hydrogen-passivated Si(100)-2×1 surface with one H bonded to each dimer Si atom, reaction Si-H* + Y(MeCp)3 → Si-Y(MeCp)2* + MeCpH (ligand exchange on a hydrogen-ended surface), A<sub>cell</sub> = 1.18 nm² by r²SCAN+rVV10 → zero-point correction to the activation barrier (from the adsorbed state) -0.02 eV, zero-point correction to the transition-state energy (relative to the separated reactants) -0.03 eV, zero-point correction to the adsorption energy before reaction -0.01 eV, zero-point correction to the reaction energy (from the separated reactants to the separated products) 0.02 eV
clean Si(001)-2×1, strained by +3.0% in its plane, reaction Bi (second layer) + Si (top layer) → Bi (top layer) + Si (second layer) (direct exchange between the top two layers; the two bonded atoms swap places directly, with no adatom or vacancy to help), 2.51 nm² cell by r²SCAN+rVV10 (remark: a bare dimer is flat rather than buckled in some state; its electronic state is in doubt; on this stretched face a flat dimer may be lower) → zero-point correction to the activation barrier (from an intermediate) -0.02 eV, zero-point correction to the reaction energy 0.02 eV
α-cristobalite SiO2(101) with 4.9 single silanols per nm², reaction Sn-O-H* + ZrCl4 → Sn-O-ZrCl3* + HCl (next cycle's ligand exchange; following O-H* + SnCl4 → O-SnCl3* + HCl and then O-SnCl3* + H2O → O-SnCl2(OH)* + HCl and then O-SnCl2(OH)* + H2O → O-SnCl(OH)2* + HCl and then O-SnCl(OH)2* + H2O → O-Sn(OH)3* + HCl; the grafted Sn is bonded to one O and one OH of the surface), 1.63 nm² cell by r²SCAN+rVV10 (remark: the starting surface has a lower form) → zero-point correction to the activation barrier (from the adsorbed state) -0.12 eV, zero-point correction to the transition-state energy (relative to the separated reactants) -0.08 eV, zero-point correction to the reaction energy (from the separated reactants to the separated products) -0.12 eV
beta-ZrF<sub>4</sub> (-111), ligand transfer F* + SiCl3(CH3) → Cl* + SiFCl2(CH3), which hands Cl to a top Zr atom (originally bonded to 6 F), 1.80 nm² slab cell by r²SCAN+rVV10 → zero-point correction to the activation barrier (from the adsorbed state) 0.00 eV, zero-point correction to the transition-state energy (relative to the separated reactants) 0.03 eV, zero-point correction to the adsorption energy before reaction 0.03 eV, zero-point correction to the reaction energy (from the separated reactants to the separated products) 0.01 eV
chlorine-terminated Ge(001)-2×1 surface, reaction SiH2(g) + Cl* → SiH2Cl* (insertion in a surface bond) at a surface Sn atom next to Ge, in-plane supercell area 2.56 nm² by r²SCAN+rVV10 → zero-point correction to the activation barrier (from the adsorbed state) 0.00 eV
amorphous Si<sub>2</sub>N<sub>2</sub>O surface with 1.7 NH<sub>2</sub>/nm², 3.4 OH/nm² and 3.4 NH/nm², etch step (*NH)(*O)Si(OH)2 + H2O(g) + H2O(g) → (*O)Si(OH)3 + *NH2 + H2O(g) (H2O breaking the Si-N back bond, with a second H2O as the proton's relay; once the site has reacted with 1 H2O), Si center with bond distances of 1.62, 1.63 and 1.66 Å to O and 1.71 Å to N before reaction, 1.71 Å bond cleaved, 1.18 nm² simulation cell by r²SCAN+rVV10 (remark: one patch of a glass that a learned potential made; one site of one small amorphous model; the surface is metastable, as it has a lower form) → zero-point correction to the activation barrier (from the adsorbed state) -0.11 eV, zero-point correction to the transition-state energy (relative to the separated reactants) 0.10 eV, zero-point correction to the co-adsorption energy of both molecules before reaction 0.22 eV
hydroxylated α-Al<sub>2</sub>O<sub>3</sub>(0001) with 15.3 bridging OH per nm², reaction O-H* + Pt(MeCp)Me3 → O-Pt(MeCp)Me2* + CH4 (first ligand exchange), A<sub>cell</sub> = 1.37 nm² by r²SCAN+rVV10 → zero-point correction to the activation barrier (from the adsorbed state) -0.14 eV, zero-point correction to the transition-state energy (relative to the separated reactants) -0.14 eV, zero-point correction to the adsorption energy before reaction 0.00 eV, zero-point correction to the reaction energy (from the separated reactants to the separated products) -0.10 eV
NH<sub>2</sub>/NH-terminated β-Si<sub>3</sub>N<sub>4</sub>(0001) (6.0 and 6.0 nm⁻², respectively), reaction Ga-N-H* + BCl3 → Ga-N-BCl2* + HCl (next cycle's ligand exchange; following N-H* + GaMe3 → N-GaMe2* + CH4 and then N-GaMe2* + NH3 → N-GaMe(NH2)* + CH4 and then N-GaMe(NH2)* + NH3 → N-Ga(NH2)2* + CH4; the grafted Ga is bonded to one N and one NH2 of the surface), A<sub>cell</sub> = 1.50 nm² by r²SCAN+rVV10 → zero-point correction to the activation barrier (from the adsorbed state) -0.04 eV, zero-point correction to the transition-state energy (relative to the separated reactants) 0.05 eV, zero-point correction to the adsorption energy before reaction 0.09 eV, zero-point correction to the reaction energy (from the separated reactants to the separated products) -0.10 eV
(10-14)-oriented NiCl<sub>2</sub> surface, ligand transfer Cl* + SiI(CH3)3 → I* + SiCl(CH3)3, which hands I to a top Ni atom (originally bonded to 5 Cl), 1.44 nm² slab cell by r²SCAN+rVV10 → zero-point correction to the activation barrier (from the adsorbed state) -0.01 eV, zero-point correction to the transition-state energy (relative to the separated reactants) -0.01 eV, zero-point correction to the adsorption energy before reaction 0 eV, zero-point correction to the reaction energy (from the separated reactants to the separated products) 0.00 eV
H-covered (000-1) surface of InN, reaction Mg(C5H5)2(g) + H* → MgC5H5* + C5H6(g) (exchange with a surface group; the molecule's C atom bonds to the surface group's H atom, and the rest of the molecule stays on the surface) at a surface N atom, 75% H coverage of the top-layer atoms, lateral cell area 1.30 nm² by r²SCAN+rVV10 (remark: the saddle may be that of another motion) → zero-point correction to the activation barrier (from the adsorbed state) -0.04 eV, zero-point correction to the transition-state energy (relative to the separated reactants) -0.05 eV
H-terminated Ge(111) (one H per surface Ge atom), etch step (*Ge)2GeF2 + HF(g) + H2O(g) → (*Ge)GeF3 + *GeH + H2O(g) (HF breaking the Ge-Ge back bond, with H2O as the proton's relay; once the site has reacted with 1 HF), A<sub>cell</sub> = 1.25 nm² by r²SCAN+rVV10 → zero-point correction to the activation barrier (from the adsorbed state) -0.10 eV, zero-point correction to the transition-state energy (relative to the separated reactants) 0.07 eV, zero-point correction to the co-adsorption energy of both molecules before reaction 0.17 eV, zero-point correction to the reaction energy (from the separated reactants to the separated products) 0.01 eV
H-covered Si(001)-2×1, reaction Ga(CH3)3(g) + H* → Ga(CH3)2* + CH4(g) (exchange with a surface group; the two bonds swap partners) at a surface Ge atom next to Ge, 2.36 nm² cell by r²SCAN+rVV10 → zero-point correction to the activation barrier (from the adsorbed state) 0.00 eV, zero-point correction to the transition-state energy (relative to the separated reactants) 0.01 eV, zero-point correction to the adsorption energy before reaction 0.02 eV, zero-point correction to the reaction energy (from the separated reactants to the separated products) 0.09 eV
fluorinated monoclinic ZrO2(-111), with 18.0 F per nm², ligand transfer F* + SOCl2 → Cl* + SOFCl, which hands Cl to a top Zr atom (originally bonded to 5 F and 3 O), 1.33 nm² cell by r²SCAN+rVV10 (remark: the saddle covers only part of the step; the saddle may be that of another motion; the starting site has a lower form; the surface is metastable, as it has a lower form) → zero-point correction to the activation barrier (from the adsorbed state) 0.00 eV, zero-point correction to the transition-state energy (relative to the separated reactants) 0.03 eV
θ-TaN(0001) with 1 ML NH on the bulk-continuation N sites, reaction N-H* + InMe3 → N-InMe2* + CH4 (first ligand exchange), in-plane supercell area 0.89 nm² by r²SCAN+rVV10 (remark: a structure isn't fully relaxed; its electronic state is in doubt) → zero-point correction to the activation barrier (from the adsorbed state) -0.14 eV, zero-point correction to the transition-state energy (relative to the separated reactants) -0.11 eV
bare GaAs(111)A-(2×2), reaction Si2H6(g) → SiH3* + SiH3* (dissociative adsorption; SiH3 goes to the Ga atom and SiH3 to the As atom) at two bonded surface atoms (bare Ga and bare As), in-plane supercell area 1.66 nm² by r²SCAN+rVV10 → zero-point correction to the activation barrier (from the adsorbed state) -0.04 eV, zero-point correction to the transition-state energy (relative to the separated reactants) -0.02 eV, zero-point correction to the adsorption energy before reaction 0.03 eV, zero-point correction to the reaction energy (from the separated reactants to the product) 0.04 eV
clean (001) facet of monoclinic WO<sub>3</sub>, reaction AlMe3 → AlMe2* + Me* (dissociative adsorption), in-plane supercell area 1.08 nm² by r²SCAN+rVV10 (remark: charge probably enters the slab's conduction band, so it's sensitive to the k-mesh and method) → zero-point correction to the activation barrier (from the adsorbed state) 0.05 eV, zero-point correction to the adsorption energy before reaction 0.05 eV
bare InP(111)A-(2×2), reaction Sb(CH3)3(g) → Sb(CH3)2* + CH3* (dissociative adsorption; Sb(CH3)2 goes to the P atom and CH3 to the In atom) at two bonded surface atoms (bare In and bare P), in-plane supercell area 1.80 nm² by r²SCAN+rVV10 (remark: its electronic state is in doubt) → zero-point correction to the activation barrier (from the adsorbed state) -0.05 eV, zero-point correction to the transition-state energy (relative to the separated reactants) -0.01 eV
hydroxylated (010) surface of β-Ga<sub>2</sub>O<sub>3</sub> with terminal and bridging OH densities of 5.8 and 5.8 nm⁻², respectively, reaction O-H* + Ti(OiPr)4 → O-Ti(OiPr)3* + iPrOH (first ligand exchange), in-plane supercell area 1.37 nm² by r²SCAN+rVV10 (remark: crowded by its periodic images) → zero-point correction to the activation barrier (from the adsorbed state) -0.09 eV, zero-point correction to the transition-state energy (relative to the separated reactants) -0.10 eV
Ta(110) surface, no adsorbates or surface termination groups, reaction BH3 → BH2* + H* (dissociative adsorption), in-plane supercell area 1.23 nm² by r²SCAN+rVV10 → zero-point correction to the activation barrier (from the adsorbed state) -0.06 eV, zero-point correction to the transition-state energy (relative to the separated reactants) -0.02 eV, zero-point correction to the adsorption energy before reaction 0.03 eV, zero-point correction to the reaction energy (from the separated reactants to the product) 0.01 eV
otherwise clean AlAs(110), reaction PH2* → PH* + H* (decomposition of an adsorbed fragment; the group's H moves to a surface Al atom that is two bonds from its site, and its P atom bonds to a surface As atom that is three or more bonds from its site) at two bonded surface atoms (Al-PH2 and As-H), A<sub>cell</sub> = 1.36 nm² by r²SCAN+rVV10 → zero-point correction to the activation barrier -0.08 eV, zero-point correction to the reaction energy -0.03 eV
Cu(111) surface, no adsorbates or surface termination groups, reaction CCTBA → CO* + C11H10Co2O5* (dissociative adsorption), in-plane supercell area 0.88 nm² by r²SCAN+rVV10 → zero-point correction to the activation barrier (from the adsorbed state) -0.02 eV, zero-point correction to the transition-state energy (relative to the separated reactants) -0.09 eV, zero-point correction to the reaction energy (from the separated reactants to the product) -0.07 eV
bare HfO<sub>2</sub>(-111) (monoclinic), reaction AlMe2(OiPr) → AlMe(OiPr)* + Me* (dissociative adsorption), A<sub>cell</sub> = 1.31 nm² by r²SCAN+rVV10 → zero-point correction to the activation barrier (from the adsorbed state) -0.02 eV, zero-point correction to the transition-state energy (relative to the separated reactants) 0.02 eV, zero-point correction to the adsorption energy before reaction 0.03 eV, zero-point correction to the reaction energy (from the separated reactants to the product) 0.04 eV
hydroxylated rutile-SnO<sub>2</sub>(110) carrying 4.7 terminal OH nm⁻² and 4.7 bridging OH nm⁻², reaction O-Sn(tBu)(NMe2)2* + H2O → O-Sn(tBu)(NMe2)(OH)* + HNMe2 (co-reactant's ligand exchange; following O-H* + Sn(tBu)(NMe2)3 → O-Sn(tBu)(NMe2)2* + HNMe2; the grafted Sn is bonded to one O of the surface), in-plane supercell area 1.29 nm² by r²SCAN+rVV10 (remark: sensitive to the slab's thickness) → zero-point correction to the activation barrier (from the adsorbed state) -0.13 eV, zero-point correction to the transition-state energy (relative to the separated reactants) 0.00 eV, zero-point correction to the adsorption energy before reaction 0.13 eV
otherwise clean GaSb(110) surface, reaction H2(g) + CH3* → H* + CH4(g) (exchange with a surface group; the molecule's H atom bonds to the surface group's C atom, and the rest of the molecule stays on the surface) at a surface Ga atom, next to an H-covered Sb atom, in-plane cell area 1.58 nm² by r²SCAN+rVV10 → zero-point correction to the activation barrier (from the adsorbed state) 0.01 eV, zero-point correction to the transition-state energy (relative to the separated reactants) 0.05 eV, zero-point correction to the adsorption energy before reaction 0.04 eV, zero-point correction to the reaction energy (from the separated reactants to the separated products) 0.15 eV